We ran r2SCAN on the germanium–lithium complex (Ge_Al–Li_Al) in aluminium nitride (ground-state structure at each charge state q) (remark: not checked against measurements) and found that its (-1/0) charge transition level above the VBM is 0.90 eV, its dε(0/-1)/dP, referenced to the VBM is -1 meV/GPa and its pressure coefficient of E_C − ε(0/-1) is 43 meV/GPa.

We ran optB88-vdW//rev-vdW-DF2 on CH₃N(CH₂)CH₃ on Al-terminated D0₂₃-ZrAl₃(110) (remark: the same calculation in rev-vdW-DF2 missed its lab check) and found that its ΔE_form with CH₄, NH₃ and H₂ gases as the energy reference is 1.48 eV.

When the splitting of adsorbed cyclo[CH(SiCl₃)CHCHCHCH] into surface-bound cyclopentadienyl and SiCl₃ on the silicon-terminated (210) face of HfSi (lattice constants b < c < a) is calculated with RPBE//rev-vdW-DF2 (remark: not checked against measurements), the ΔE_rxn (species adsorbed separately) is -1.83 eV.

When the etch step (*N)Si(OH)3 + H2O(g) → *NH + Si(OH)4(g) (H2O breaking the last Si-N back bond; once the site has reacted with 2 H2O) on β-Si₃N₄(0001) with surface group densities of 6.0 nm⁻² for OH and 6.0 nm⁻² for NH (cell area 1.50 nm²) is calculated with HSE06-D3(BJ)//r2SCAN+rVV10 with a ωB97M-V cluster correction (remark: not checked against measurements; the reference surface relaxed to a lower form; the surface is metastable, as it has a lower form), the adsorption energy E_ads before reaction (negative = exothermic) is -0.60 eV, the overall reaction energy (isolated reactants to isolated products) is 0.00 eV, the reaction energy before product desorption (relative to isolated reactants) is -1.12 eV and the E_des of the gaseous product is 1.13 eV.

When diffusion of the pair of substitutional Sb and a vacancy on Si sites along the coincidence interface of tetragonal MoSi2(110) with Ti-terminated TiN(111) (periodic interface cell with 4:9 surface cells, 0.1° between the lattices, TiN strain 0.9% × 0.6%) is calculated with PBEsol (remark: the same calculation in r2SCAN missed its lab check; an idealized interface), the defect segregation energy with respect to bulk MoSi₂ (negative = bound) is -1.30 eV.

When an ordered monolayer of the thiol C10H5F17S (R-SH → RS* + H*, R = 1H,1H,2H,2H-perfluorodecyl, H* on a surface anion) on bare MgO(100) surface (molecular coverage 3.25 nm⁻², 2 per periodic cell) is calculated with optB88-vdW on rev-vdW-DF2 geometries (remark: this kind of calculation missed its lab check; such changes were mostly too negative; protons moved, so the layer isn't quite the equation's product), the work function change upon coating (vacuum level shift, no band bending) is 1.74 eV.

We ran HSE06 on a Ge dangling bond with two Ge and one Si back-bond near the SiO₂/Si₀.₂₅Ge₀.₇₅(001) interface, the Si₀.₂₅Ge₀.₇₅ relaxed (0.5 Å into the Si0.25Ge0.75 from interface 2, total charge 0, reaction: Ge-H + H2O → Ge-OH + H2) (remark: one path at one site in one model; not checked against measurements) and found that its ΔE_IS relative to a lone neutral passivated DB and H₂O gas is -0.04 eV and its E_TS − [E(neutral passivated site) + E(H₂O, gas)] is 1.94 eV.

When missing As atom near the interface of an Al₂O₃ film on In₀.₅Ga₀.₅As(110) (7.1 Å into the In0.5Ga0.5As from interface 1, the upper (110) face of In0.5Ga0.5As against Al2O3, at a site bonded to 2 Ga + 2 In, Fermi level at the VBM of In0.5Ga0.5As, against grey As) is calculated with r2SCAN (remark: one site in one model; not checked against measurements), the E^f (q = +1) is 2.37 eV, the E^f (q = 0) is 2.83 eV and the E^f (q = -1) is 3.07 eV.

When an antimony dopant on an yttrium site in cubic yttrium(III) oxide (Ia3̄) (6-fold O-coordinated Y site, mean distance 2.28 Å, total magnetic moment 0 μB for q = 0 and 1 μB for q = -1, metastable configuration for q = -1) is calculated with DD-r2SCAN (remark: one charge is never the lowest (negative U); the carrier changes its orbital on the way; the host also self-traps holes; from an extrapolated curve; such barriers missed their lab check, and real ones can be far lower), the Marcus activation energy for hole capture by the defect in charge state -1 is 1.48 eV.

When C substituting for O together with added H near the amorphous SiO₂/amorphous InGaZnO₄ interface (structural model 2) (d_int = 3.4 Å (in a-InGaZnO₄, from interface #2)) is calculated with HSE06 (remark: one site in one model; includes a wider rearrangement of the stack; an unsure charge correction; its depth differs with its charge; the passivant doesn't stay bonded at the defect; not checked against measurements), the ΔE of the passivation reaction with H₂ molecules as reference, E_F = midgap of a-InGaZnO₄ (ΔE < 0 exothermic) is -1.73 eV.

When the reaction CH3* + H* → CH4(g) (recombinative desorption) at two top atoms that face each other across a trough (In-CH3 and Sb-H) on otherwise clean InSb(110) surface (1.80 nm² supercell) is calculated with r2SCAN+rVV10 (remark: this method missed its lab check on barriers), the activation energy barrier (E_a) is 0.82 eV and the reverse activation energy from the adsorbed products is 2.08 eV.

We ran PBEsol on HSE06 geometries on a Ge vacancy (charge 0; 2.1 Å into the Si0.75Ge0.25 from the interface; nearest its centre are Si at 0.8 Å, Si at 2.1 Å and O at 2.2 Å) in a stack of SiO₂/Si₀.₇₅Ge₀.₂₅(001) stack with the Si₀.₇₅Ge₀.₂₅ coherently strained to silicon (remark: atoms' shifts narrowly missed their lab check; one small model of the interface; the alloy is an ordered stand-in) and found that its Si 2p ΔBE due to the defect (initial state, single atom, r = 0.8 Å from the defect centre) is 0.41 eV, its Si 2p ΔBE due to the defect (initial state, single atom, r = 2.1 Å from the defect centre) is -0.33 eV, its O 1s ΔBE due to the defect (initial state, single atom, r = 2.2 Å from the defect centre) is -0.22 eV, its Ge 2p ΔBE due to the defect (initial state, single atom, r = 2.3 Å from the defect centre) is -0.20 eV, its Si 2p ΔBE due to the defect (initial state, single atom, r = 2.4 Å from the defect centre) is -0.32 eV and its O 1s ΔBE due to the defect (initial state, single atom, r = 2.4 Å from the defect centre) is -0.51 eV.